Crystal; Case; Method; Remark; Result
dissociation of adsorbed CH3CH2OH into CH2CH2OH* and H* on Ru(0001) bearing 1.3 1,5-cyclooctadiene per nm²; 1.59 nm² cell, cod: 1,5-cyclooctadiene; optB88-vdW//rev-vdW-DF2; "the same calculation in rev-vdW-DF2 missed its lab check on clean surfaces' barriers; any barrier to entering the layer is left out"; ETS relative to the gas-phase reactant 0.08 eV
reaction MoCp2Cl2* → Mo(cyclo[CCHCHCHCH])CpCl2* + H* on Mo(110) precovered with 5.7 CH3 per nm²; cell cross-section 1.75 nm^2; optB88-vdW//rev-vdW-DF2; "the same calculation in rev-vdW-DF2 missed its lab check on clean surfaces' barriers; any barrier to entering the layer is left out"; ETS relative to the gas-phase reactant -0.91 eV
reaction Rh(cod)(Cp)* → Rh(cyclo[CCHCHCHCH])(cod)* + H* on Rh(211) precovered with 7.3 CO per nm²; 1.78 nm² cell, cod: 1,5-cyclooctadiene; rev-vdW-DF2; this method missed its lab check on clean surfaces' barriers; "ETS relative to the gas-phase reactant -0.94 eV; ETS(covered) − ETS(clean), both relative to the gas phase 1.76 eV"
splitting of Ir(CH2CHCH2)(CO)3* into Ir(CH2CHCH2)(CO)2* and CO* on the (211) face of iridium with preadsorbed oxygen at 7.7 × 10¹⁴ cm⁻²; cell cross-section 1.82 nm^2; r²SCAN+rVV10//rev-vdW-DF2; "the same calculation in rev-vdW-DF2 missed its lab check on clean surfaces' barriers; the top lies below the separated reactants or products"; ETS relative to the gas-phase reactant -3.15 eV